formula; space group; functional; shear modulus G [GPa]; modulus of elasticity in tension [GPa]
K2HgB3CN2; C2, no. 5; r2SCAN+rVV10; 35; 86